DFT results

r2SCAN+rVV10 run on Ba₃Ge₂As₄ in #14 finished: static relative permittivity = 19.0
DFT (r2SCAN) run on Y₃SbO₇ in #63 finished: static relative permittivity = 24.6
HSEsol run on ordered Mg₀.₂₅Cd₀.₂₅Zn₀.₅Te in #121 finished: static relative permittivity = 9.3
r2SCAN, with HSE06's ε∞ run on Sr3Fe2O5 in Immm finished: static relative permittivity = 14.8
r2SCANh run on lanthanum bismuth oxide (La₄Bi₂O₉) in #1 finished: static relative permittivity = 17.8
DFT (r2SCAN) run on Ag₂CdSiSe₂S₂ in #5 finished: static relative permittivity = 9.7
r2SCANh run on Bi2(SeO3)2(SeO4) in C2/c finished: static relative permittivity = 15.1
DFT (r2SCAN) run on Cs₂Ba(TeO₃)₂ in #166 finished: static relative permittivity = 9.7
r2SCANh run on Sr2Ti6O11N2 in C2/m finished: static relative permittivity = 39.6
hybrid DFT (HSE06) run on strontium molybdenum oxide (SrMo₅O₈) in #14 finished: static relative permittivity = 18.7
r2SCANh run on calcium pyroniobate (Ca₂Nb₂O₇) in #4 finished: static relative permittivity = 34.9 [experimental value: static permittivity = 45 (298 K, approximate, at 50 MHz)]
DFT (r2SCAN) run on calcium orthostannate (Ca₂SnO₄) in #55 finished: static relative permittivity = 11.7